DFT results

orthorhombic Al1 B5 N6 [Amm2] by PBE+D3(BJ) => average volume per atom 9.6 Å^3/atom
WMo [Cmmm], +1.6% uniaxial strain along [001] by EAM (force field) => average volume per atom 15.9 Å^3/atom
monoclinic S1 Se1 Sn1 [C2/m] by PET-MAD-S 1.6+D3(BJ) (machine-learned potential) => average volume per atom 24.5 Å^3/atom
In4P3As [P3m1] by PBE+D3 (remark: doubtful: it includes the strain energy of another functional's geometry) => E$_f$ -0.25 eV/atom
orthorhombic Hf1 O8 Zr3 [Pmm2] by DFT-PBEsol => effective mass of electrons 0.80 m₀
cubic Ba1 P1 Pt1 [P2$_1$3] by DFT-PBEsol => average volume per atom 23.1 Å^3/atom
orthorhombic Cr1 F6 Hg1 Rb1 [Imma] by PBE+U => magnetization M 0.00 μ_B/atom
Li2TaNbS6 [R3] by HSE06@PBE => calculated energy band gap 1.78 eV